Cs3Mn4P12O36 [Cm] by r2SCAN+U => calculated density 3.20 g/cm3
cubic CuPdScZn [F-43m] by r2SCAN => shear modulus G 32.3 GPa, E-modulus 89.1 GPa, Poisson's ratio 0.38, calculated density 7.65 g/cm3, bulk modulus (K) 123 GPa, universal anisotropy index A^U 1.5
orthorhombic GeNiSm [Pnma] by r2SCAN => ratio of absorption cross-section to particle volume for a small sphere suspended in water at wavelengths of 400 to 700 nm 14 μm²/μm³, ratio of absorption cross-section to particle volume for a small sphere suspended in water at wavelengths of 700 to 1350 nm 7.0 μm²/μm³
SrHfNi10 [Pmmm] by r2SCAN => net magnetic moment μ 0.33 Bohr magnetons per atom